Simulation summary

With PBEsol, we obtain for C1 Ge1 Sn1 Ta1 (P3m1, trigonal) (pressure: 12 GPa) a volumetric strain of -9.455 %.
Calculations on C6 Si5 Sn1 (P3m1, trigonal) (under biaxial strain of +2.25% in the (0001) plane, other dimensions fixed) with PBE+D3 yield an electron band mass of 0.38 m0.
Calculations on Al4 As2 P1 Sb1 (R3m, rhombohedral) with PBE yield a V/N of 24 Å³/atom.
With PBE, we obtain for WSeO6 (Pmma) a crystallographic density Dx of 5.131 g/cm3, an average distance from each atom to its closest neighbor of 1.779 Å, a cell length a of 7.425 Å, a lattice parameter b of 7.352 Å, a lattice parameter c of 4.255 Å and an average Se-site bond length (5 nearest neighbors) of 1.825 Å.